Crystal	Functional	Remark	Result
CuAu(101) on top of KBr(110) (rock salt structure)	r2SCAN+rVV10	this method failed a lab check: a work of adhesion's change between two substrates	work of separation (WoS) 0.51 J m-2; metal–substrate work of adhesion W_a (not exceeding 2σ_metal) 0.51 J m-2; Young contact angle θ_Y 130 degrees
Ni3Se2(01-12) [R32] on top of SrO2(001) [I4/mmm]	r2SCAN+rVV10	this method failed a lab check: work of separation	work of interfacial separation 0.30 J m-2
Hg0.1875Cd0.8125S0.75Te0.25/In0.0625Al0.1875Ga0.75Sb on a (110) GaSb substrate	HSE06+SOC	this method failed a lab check: barrier for electrons	conduction band step from Hg0.1875Cd0.8125S0.75Te0.25 to In0.0625Al0.1875Ga0.75Sb 0.986 eV
MoO2(101) [P42/mnm] on top of NbIr(101) [P4/mmm]	r2SCAN+rVV10	-	work of interfacial separation 3.93 J m-2; shortest distance across the interface 1.99 Å
β-Al0.5Ga1.5O3/β-Al0.25In0.25Ga1.5O3 on a (010) β-Al0.25In0.25Ga1.5O3 substrate	a dielectric-dependent hybrid+SOC	this method failed a lab check: barrier for holes	valence band step from β-Al0.25In0.25Ga1.5O3 to β-Al0.5Ga1.5O3 0.078 eV
Cmcm NbB(001) on P63/mmc Re(10-10)	r2SCAN+rVV10	-	work of interfacial separation 5.92 J m-2; shortest distance across the interface 2.06 Å; contact potential -1.28 eV
MoTeSe on PbI2	r2SCAN+rVV10	-	binding energy between the layers 11.79 meV Å⁻²; separation between the two sheets 3.631 Å; interfacial dipole 0.081 eV
RbTmO2(10-14) [R-3m] deposited on RuIn3(100) [P42/mnm]	r2SCAN+rVV10 with HSE06 band edges	4f levels left out	valence band step from RuIn3 to RbTmO2 -2.57 eV; conduction band step from RuIn3 to RbTmO2 1.99 eV